Compound & Case & Functional & Remark & Energy change on moving the solute from an interstitial site in bulk Ru to the segregation site [eV] \\
\hline
H in hcp Ru at the symmetric tilt grain boundary with boundary plane (11$\bar{2}$2) and rotation axis [1$\bar{1}$00] & most stable interstitial site, one solute atom per 0.95 nm² & DFT (r2SCAN) & this method missed its lab check & -0.10 \\